DFT results

With RPBE on rescaled r2SCAN geometries, we obtain for the Br_i defect in CoAl (Pm-3m) (Br2 partial pressure of 1 bar, provided no compound precipitates) (remark: not checked against measurements; run without spin, though r2SCAN would give the crystal moments; the small cell strains the interstitial, raising its energy) a log10 of the solubility in Br atoms per host atom (100 °C) of -132.9, a log10 of the solubility in Br atoms per host atom (400 °C) of -75.7 and a log10 of the solubility in Br atoms per host atom (800 °C) of -49.1. With HSE06 ΔSCF on r2SCAN+rVV10 geometries, we obtain for an N atom (bonded to N) of intact adsorbed N2O on amorphous HfO2 with 6.7 F per nm² (coverage 0.84 per nm²) (remark: its lab check passed, but had no case like this; one small patch, and a learned potential made the glass; the surface is metastable, as it has a lower form; less sure, as electrons probably drifted into a level that the hole pulls down) a core-level N 1s binding energy (from the vacuum level of the adsorbate-free surface, calibrated to one measured line) of 408.52 eV. Calculations on an O atom (bonded to 1 In and 2 Ga; 2.96 Å from the defect) (the lower in shift of 2 such) at an O vacancy (charge +2; the missing O was bonded to 1 In, 2 Ga and 1 Zn; nearest metals In at 2.4 Å, Ga at 2.5 Å, Zn at 2.7 Å, Ga at 2.8 Å and Zn at 3.2 Å) in a-InGaZnO (In:Ga:Zn = 1:4:1) with DFT-r2SCAN (remark: not checked against measurements; a learned potential made the glass; includes a lasting rearrangement of the glass; without the cell's charged background, about 0.2 eV higher per unit of positive charge; with the core hole its sign may differ) yield an initial-state O 1s binding-energy shift (relative to its element's mean in the defect-free film) of -0.21 eV and an initial-state O 1s binding-energy shift (relative to the same atom without the defect) of 0.20 eV. With r2SCAN+rVV10, we obtain for an O atom (in C5H7O2; bonded to C, and to Rh of the surface) of the adsorbed product of the step Cu(acac)2 → Cu(acac)* + acac* on bare Rh(111) surface (coverage = 1.01/nm2) (remark: the product may have lower forms) a bond length O-C of 1.31 Å, a bond length O-Rh (to the surface) of 2.05 Å and a height above the adsorbate-free surface's top heavy atom of 2.1 Å.